gas-phase ion-pair formation e⁻ + ZnMe(O2CH) → ZnMe⁺ + O2CH⁻ + e⁻ by ωB97M-V//ωB97X-D3(BJ) (remark: not checked against measurements) -> thermochemical threshold energy at 0 K 8.43 eV
α-cristobalite SiO2(101) with 4.9 Si-H per nm², etch step (*O)3SiH + H2O(g) → (*O)3Si(OH) + H2(g) (H2O replacing H), 1.63 nm² cell by transition-state theory on HSE06-D3(BJ)//r2SCAN+rVV10 with a ωB97M-V cluster correction (remark: r2SCAN+rVV10 missed its lab check on barriers) -> log10 of the rate of crossing the barrier in s⁻¹ (from the gas at 1 Torr, per free site, 25 °C) -22.5, log10 of the rate of crossing the barrier in s⁻¹ (from the gas at 1 Torr, per free site, 250 °C) -11.9, log10 of the rate of crossing the barrier in s⁻¹ (from the gas at 1 Torr, per free site, 600 °C) -6.2, log10 of the rate constant of crossing the barrier in s⁻¹ (from the adsorbed state, 25 °C) -15.6
pre-reaction complex of the gas-phase oxidative addition MoBr₄ + SiH₄ → MoH(SiH₃)Br₄, triplet state by r2SCAN-D4//ωB97X-D3(BJ) (remark: not checked against measurements) -> enthalpy at 298 K relative to the separated reactants -1.3 kJ/mol
one In atom on a free-standing trigonal-prismatic (1H) WSe₂ monolayer missing two adjacent Se atoms from its upper face by RPBE on r2SCAN+rVV10 geometries (remark: the same calculation in r2SCAN+rVV10 missed its lab check) -> binding energy (at its deepest site, against the free atom, positive if bound) 1.49 eV, energy relative to the free atom (at the transition state for passing through) 3.22 eV, energy relative to an adatom on the pristine sheet (at its deepest site) -1.39 eV, energy relative to an adatom on the pristine sheet (at the transition state for passing through) 3.32 eV
orthorhombic intermetallic Ca₂MgPd₂ (#71), structure optimized with r2SCAN, axes chosen so that c > b > a by r2SCAN with spin–orbit coupling -> ballistic conductance per area (across the (001) plane) 0.425 ×10¹⁵ S/m², ballistic conductance per area (across the (100) plane) 0.528 ×10¹⁵ S/m², ballistic conductance per area (across the (010) plane) 0.525 ×10¹⁵ S/m², ballistic conductance per area (across the (110) plane) 0.548 ×10¹⁵ S/m², ballistic conductance per area (across the (101) plane) 0.542 ×10¹⁵ S/m², ballistic conductance per area (across the (011) plane) 0.516 ×10¹⁵ S/m²
CaNi2Zn3 (P6/mmm), r2SCAN structure by PBEsol + Boltzmann transport with a constant mean free path (remark: not checked against measurements) -> transverse orbital magnetoresistance Δρ/ρ (averaged over three axes, with field times mean free path at 100 T nm) 7.5 %, transverse orbital magnetoresistance Δρ/ρ (averaged over three axes, with field times mean free path at 1000 T nm) 110 %, longitudinal orbital magnetoresistance Δρ/ρ (averaged over three axes, with field times mean free path at 100 T nm) 3.4 %, longitudinal orbital magnetoresistance Δρ/ρ (averaged over three axes, with field times mean free path at 1000 T nm) 40 %
S substituting for Al at the coincidence interface of NiAl(110) with bcc Ta(110), most stable site, solute coverage 1 per 0.70 nm², surface-cell ratio 2:3, rotation angle 0°, Ta strain 0.1% and 0.1% by r2SCAN meta-GGA (remark: an idealized interface, with no sites tried inside the Ta) -> shortest S-Ni distance from the solute 2.08 Å, shortest S-Ta distance from the solute 2.36 Å, shortest S-Al distance from the solute 2.59 Å, Bader charge of the S solute -1.34 e, Voronoi volume of the S solute 13.3 Å³
interstitial O near the a-HfO₂/a-In₃GaZn₂O₈ interface, 0.9 Å into the amorphous HfO2 from interface 1, bonded to 2 Hf + 1 O at charge +1, bonded to 1 Hf + 1 In + 1 Zn at charge -2 by HSE06 hybrid DFT (remark: one site in one model; this method missed its lab check) -> isotropic O-17 hyperfine coupling of the atom with the most spin (charge state -1) -46.2 MHz